{"formula": "compacted amorphous SiO2", "case": "one NH3 molecule, at one cell's bottleneck, in a ring of 10 Si and 10 O atoms, centred 1.52 Å from the nearest atom of the undisturbed glass, closest contact H to O 1.79 Å", "xc": "rev-vdW-DF2 on r2SCAN+rVV10 geometries", "remark": "not checked against measurements; the glass is a bond-switching model; one of the path's saddles is unconfirmed, so the barrier may be too low; a lower path may be missing", "energy barrier for permeation from the gas phase to the highest saddle point on the most favourable path through the glass [eV]": 1.04, "overall diffusion barrier along the optimal minimum-energy path (MEP) through the glass, referenced to the lowest-energy site [eV]": 1.71}
{"formula": "added Al atom in a-TaC", "case": "relaxed from the largest voids, mean over sites", "xc": "PBEsol on r2SCAN geometries", "remark": "the same calculation in r2SCAN missed its lab check; a learned potential made the glass; the glass settled further at some sites; other atoms move most in some hops; single hops understate the barrier to diffusion", "energy barrier of the most facile single hop [eV]": 1.79, "insertion energy at the transition state of the easiest hop, with respect to bulk Al [eV]": 1.05}
{"formula": "substitutional Ti on the Mo site in freestanding 2H-MoSe2 monolayer", "xc": "r2SCAN+rVV10", "remark": "such values missed their lab check", "(+/0) CTL above the VBM [eV]": -0.14, "(+/0) CTL below the CBM [eV]": 1.71, "ε(+1/0) − E_vac [eV]": -5.72, "(0/-) CTL above the VBM [eV]": 0.64, "(0/-) CTL below the CBM [eV]": 0.93, "ε(0/-1) − E_vac [eV]": -4.94}
{"formula": "H2O on Ru(0001) with preadsorbed ethylbenzene (1.3 molecules/nm²)", "case": "1.59 nm² cell, PhEt: ethylbenzene", "xc": "RPBE//rev-vdW-DF2", "remark": "the same calculation in rev-vdW-DF2 missed its lab check on clean surfaces; the clean surface's cell may differ in width", "ΔΔE_ads vs. clean surface (positive = weaker binding) [eV]": 0.12}
{"formula": "surface reaction Si2H6_ads → SiH3SiH2_ads + H_ads on Rh(111) with 6.0 × 10¹⁴ cm⁻² of preadsorbed Cl", "case": "1.01 nm² cell", "xc": "rev-vdW-DF2", "remark": "this method missed its lab check on clean surfaces' barriers; a bond is so stretched that an adsorbate may be little more than its pieces; an adsorbed state may be short-lived; the saddle has no imaginary mode on a rigid slab; the saddle is mainly another motion than the bond's breaking", "E_TS − E(separately adsorbed products) [eV]": 3.05}
{"formula": "the reaction CH3N(CH2)CH3* → CH3N(CH)CH3* + H* on Al/Rh-terminated RhAl(110)", "xc": "optB88-vdW//rev-vdW-DF2", "remark": "the same calculation in rev-vdW-DF2 missed its lab check", "transition-state energy relative to the adsorbed reactant [eV]": 0.80}
{"formula": "elemental silicon", "case": "substitutional cobalt, charge 0, spin 1/2, about C3v symmetry, nucleus: Si with 4 Si at 2.35 to 2.36 Å, 5.91 Å from the atom with the most spin, mean of 3 alike", "xc": "DD-PBE0 on HSE06 geometries", "remark": "not fully relaxed; may be spin-contaminated; the isotropic part lacks core polarization", "isotropic part of the ²⁹Si hyperfine tensor [MHz]": -15.0, "axial component b of the ²⁹Si hyperfine tensor (A∥ = a + 2b) [MHz]": -2.43}
{"formula": "dissociative attachment process e + NiOCl → Cl + NiO⁻ in the gas phase", "xc": "CCSD(T)//ωB97X-D3(BJ)", "remark": "not checked against measurements; some of this molecule's thresholds have a large triples correction; a ground state's spin is unsure", "E_th (thermochemical, 0 K) [eV]": 2.12}
{"formula": "[Pd(NH3)2(H2O)2]²⁺(aq)", "case": "square planar, singlet", "xc": "ωB97M-V/SMD//B3LYP-D4 with no outer waters", "partial charge on Pd from IAO population analysis [e]": 0.96, "⟨q_IAO(NH3)⟩ per ligand [e]": 0.34, "mean IAO charge of the aqua ligands [e]": 0.18, "IAO charge on the most positive H [e]": 0.449}
{"formula": "wurtzite GaN with Zn on 12.5% of the cation sites and compensating vacancies on 4.17% of the N sites", "case": "stress-free, one quasi-random Ga42Zn6N46 cell", "xc": "PBEsol", "remark": "not checked against measurements", "longitudinal acoustic velocity along c (open circuit) [km/s]": 7.51}
{"formula": "CoCp2 adsorbed on fluorinated α-Al2O3(0001), with 15.3 bridging F per nm²", "case": "coverage 0.73 per nm², intact", "xc": "r2SCAN+rVV10", "deformation energy of the substrate [eV]": 0.00, "distortion energy of the adsorbate, E_dist,ads [eV]": 0.00, "interaction energy between the distorted adsorbate and distorted surface [eV]": -0.40, "change in nonlocal dispersion energy on adsorption [eV]": -0.33}
{"formula": "reaction of H2SO4 with Al(OH)2(H2O)–OAl(OH)2(H2O) (model compound for Al2O3) that cleaves the Al–O linkage in aqueous solution", "case": "3 further explicit waters, etchant at 1 mol/L, its parts already together, a path on which the metal first binds the new group", "xc": "ωB97M-V/C-PCM//B3LYP-D4", "remark": "this method missed its lab check; the metal has fewer neighbors than in many solids, so may react far more easily than its film; the metal may hold too few waters; ωB97M-V's barriers on metals are below measured ones; forms with a further bridge, which can be much lower, were left out", "Gibbs free energy barrier at 25 °C (largest rise from the reactants or any preceding minimum) [kJ mol⁻¹]": 75.5, "log₁₀(k_TST/s⁻¹) per bond (25 °C, [preassociated etchant] = 1 M)": -0.4}